First-principles data

When Rb$_3$TiBr$_7$ in No. 8 is calculated with r²SCAN, the r²SCAN energy gap without spin-orbit interaction is 1.75 eV. We ran r²SCAN on CsSi3O6(OH) in P212121 and found that its r²SCAN energy gap without spin-orbit interaction is 5.56 eV. We ran r²SCAN on Cd$_3$(CO$_3$)(SeO$_3$)(OH)$_2$ in No. 62 and found that its r²SCAN energy gap without spin-orbit interaction is 3.77 eV. When Ca$_2$AgO$_2$(AsO$_4$) in No. 36 is calculated with r²SCAN, the r²SCAN energy gap without spin-orbit interaction is 1.50 eV. We ran r²SCAN on RbLiPbF6 in P-31c and found that its r²SCAN energy gap without spin-orbit interaction is 4.44 eV. We ran r²SCAN on HfZrRh$_2$Sb$_2$ in No. 160 and found that its r²SCAN energy gap without spin-orbit interaction is 1.26 eV. When Cs$_2$Rb$_4$Zn$_2$O$_5$ in No. 12 is calculated with r²SCAN, the r²SCAN energy gap without spin-orbit interaction is 2.07 eV. When C$_{16}$H$_{12}$FIO$_2$S in No. 2 is calculated with r²SCAN, the r²SCAN energy gap without spin-orbit interaction is 3.52 eV.